DFT results

compound  system  method  remark  result
SiMe3(NMe2) adsorbed on α-cristobalite SiO2(101) with 2.4 OSiMe3 and 2.4 OH per nm²  coverage 0.61 per nm², intact  RPA@PBEsol//r²SCAN+rVV10  not checked against measurements; one of several forms of this termination  adsorption energy (negative if bound) -0.25 eV
β-phase Si$_3$N$_4$(0001) with 6.0 NH$_2$ and 6.0 NH per square nanometre and HfCl$_4$ adsorbed on it  molecular adsorbate, areal density 0.67 nm⁻²  rev-vdW-DF2//r²SCAN+rVV10  not checked against measurements  adsorption energy (negative if bound) -1.13 eV
B$_2$H$_6$ on the fully Si–CH$_3$ terminated Si(111) surface  molecular adsorbate, areal density 0.87 nm⁻²  r²SCAN+rVV10  not checked against measurements  adsorption energy (negative if bound) -0.19 eV
SiMe3(NMe2) adsorbed on bare bixbyite Y2O3(111)  molecular adsorbate, areal density 0.52 nm⁻²  RPBE-D3//r²SCAN+rVV10  not checked against measurements  adsorption energy (negative if bound) -1.27 eV
C2H4 adsorbed on Mo(110) precovered with 8.0 O per nm²  1.12 nm² cell  rev-vdW-DF2  this method missed its lab check on clean surfaces  adsorption energy (negative if bound) -1.29 eV; change in adsorption energy from the clean surface (positive if weaker) 0.50 eV
Al2Me6 adsorbed on hydroxylated α-Al2O3(0001), with 15.3 bridging OH per nm²  coverage 0.73 per nm², intact  r²SCAN+rVV10  not checked against measurements; partly dissociated, with a bond stretched by over 18%  adsorption energy (negative if bound) -1.37 eV
CO2 adsorbed on Ru(0001) precovered with 9.8 CO per nm²  1.02 nm² cell  optB88-vdW//rev-vdW-DF2  the same calculation in rev-vdW-DF2 missed its lab check on clean surfaces  adsorption energy (negative if bound) -0.57 eV
CH$_3$NCCH$_2$ adsorbate on Si-terminated RhSi(011) with the MnP structure (lattice axes b < a < c)  -  r²SCAN+rVV10//rev-vdW-DF2  the same calculation in rev-vdW-DF2 missed its lab check  adsorption energy (negative if bound) -2.54 eV; formation energy (against CH4(g), NH3(g) and H2(g)) 3.15 eV
TiBr$_4$ adsorbed on hydroxylated anatase TiO$_2$(001) with 4.7 × 10¹⁴ terminal OH per cm²  molecular adsorbate, areal density 0.78 nm⁻²  rev-vdW-DF2//r²SCAN+rVV10  not checked against measurements; the real surface's reconstruction is left out  adsorption energy (negative if bound) -0.56 eV
tBuOH adsorbed on hydroxylated monoclinic HfO2(-111), with 2.3 terminal OH and 2.3 bridging OH per nm²  molecular adsorbate, areal density 0.76 nm⁻²  r²SCAN+rVV10  not checked against measurements  adsorption energy (negative if bound) -1.47 eV
Ir(acac)3* on the Ir(211) surface  acac: acetylacetonate  r²SCAN+rVV10//rev-vdW-DF2  the same calculation in rev-vdW-DF2 missed its lab check  adsorption energy (negative if bound) -3.99 eV; formation energy (against Ir(s), CH4(g), H2O(g) and H2(g)) 15.33 eV
Ni(PF$_3$)$_4$(ads) on NiSi(111) with Ni/Si termination  -  rev-vdW-DF2  this method missed its lab check  adsorption energy (negative if bound) -0.53 eV; formation energy (against Ni(s), HF(g), PH3(g) and H2(g)) -8.05 eV
NCCHO/Cu(111) adsorption system  -  optB88-vdW//rev-vdW-DF2  the same calculation in rev-vdW-DF2 missed its lab check  adsorption energy (negative if bound) -0.69 eV; formation energy (against NH3(g), CH4(g), H2O(g) and H2(g)) 4.96 eV
SiH2I2 adsorbed on Si-terminated tetragonal MoSi2(112)  -  RPBE//rev-vdW-DF2  the same calculation in rev-vdW-DF2 missed its lab check  adsorption energy (negative if bound) 0.17 eV; formation energy (against HI(g), SiH4(g) and H2(g)) -1.06 eV
HI adsorbed on Si-terminated CoSi2(111) precovered with 7.2 I per nm²  1.12 nm² cell  optB88-vdW//rev-vdW-DF2  the same calculation in rev-vdW-DF2 missed its lab check on clean surfaces  adsorption energy (negative if bound) -0.46 eV